DFT results

When tetragonal thallium selenide iodide (space group P4/mnc, No. 128) is calculated with r2SCAN+rVV10, the energy above the convex hull is 0.0 meV per atom, the cohesive energy per atom is 2.71 eV/atom, the mass per unit volume is 7.46 g/cm3 and the formation energy E_f calculated with spin–orbit coupling (SOC) is -0.576 eV/atom. Experimentally, Tl6SeI4 (P4/mnc) has a density of 7.38 g/cm³ (single crystal) and a formation enthalpy of -609.7 kJ/mol (298 K, EMF).
We ran r2SCAN meta-GGA on Sc4Ni3Cu (space group P4/mmm) and found that its imaginary dielectric function ε_2 (interband only) at 0.5 eV is 48, its imaginary dielectric function ε_2 (interband only) at 0.75 eV is 26, its imaginary dielectric function ε_2 (interband only) at 1 eV is 17, its imaginary dielectric function ε_2 (interband only) at 1.25 eV is 9.1, its imaginary dielectric function ε_2 (interband only) at 1.5 eV is 6.2 and its imaginary dielectric function ε_2 (interband only) at 2 eV is 5.6.